Formula  Space group  Case  Method  Remark  Result
Ba2Ag4SbAs3  P-4m2  neutral As vacancy (4-fold site), 30-atom cell, from the pure elements  r2SCAN+D3(BJ)-ATM  doubtful: it includes the strain energy of another functional's geometry  formation energy 0.37 eV
In5Al3P5As3  P3m1  Se substituting for As (site 1 of 3), 1 in 9  HSE06  -  calculated widest gap near the Fermi level 1.046 eV; calculated gap between filled and empty levels 0.000 eV
BaAu2VSe4  I222  -  r²SCAN  -  density of states within about 0.2 eV of the Fermi level 0.140 states/eV per atom; spin polarisation near the Fermi level 87.49 %; largest spin moment on one atom 1.190 μB
Co3AuSb12  R-3  neutral Co-on-Sb antisite (next to 2 Co), 32-atom cell, from the pure elements  PBEsol  -  formation energy 2.18 eV
SrMg6La5  Immm, orthorhombic  (001) surface plane, 8.4 Å film  r2SCAN+SOC  -  work function 3.34 eV
Ga2AlP3  Cc, monoclinic  Va_{Al}^×, 48-atom cell  PBEsol+SOC  doubtful: the moment doesn't fit the electron count, so bands are partly filled on this k-mesh  net spin moment of the cell 1.499 μB; largest spin moment on one atom 0.233 μB; largest orbital moment on one atom, in size 0.001 μB
MnHgC4N4S4  I-4, tetragonal  -  PBEsol+DMFT  -  largest lasting moment of a d shell in the paramagnet 4.709 μB; largest instantaneous moment of a d shell 4.740 μB
La2Pd5Zn2  P4/mmm, tetragonal  -  WC  -  density of states within about 0.4 eV of the Fermi level 0.456 states/eV per atom
Mn2Ga2Ge  P-3m1, trigonal  -  PBEsol+DMFT  -  largest lasting moment of a d shell in the paramagnet 2.049 μB; largest instantaneous moment of a d shell 2.694 μB
LiAlTe2  I-42d  (110) surface, 6.7 Å film  PET-MAD-S 1.6+D3(BJ) (machine-learned potential)  -  surface energy 0.51 J/m²
Ca4Al3Si  Pmm2, orthorhombic  Ga_{Si}, 1 in 4  BEEF-vdW  -  density of states within about 0.4 eV of the Fermi level 0.607 states/eV per atom
Ga2Al2P3As  P1, triclinic  P_{As}^× (next to 2 Al and 2 Ga), 32-atom cell, from the pure elements  LAK  doubtful: it includes the strain energy of another functional's geometry  formation energy -0.40 eV